Computed values

r2SCAN gives beryllium grain-boundary diffusion along the CSL Σ5 (310)[001] symmetric tilt boundary in face-centred cubic rhodium (remark: this method missed its lab check) an Em of the substitutional Be–Rh vacancy pair along [001] of 0.83 eV, an Em of the substitutional Be–Rh vacancy pair along [1-30] of 1.02 eV, a migration energy of the Be interstitial or interstitialcy along [001] of 1.50 eV and a migration energy of the Be interstitial or interstitialcy along [1-30] of 1.56 eV.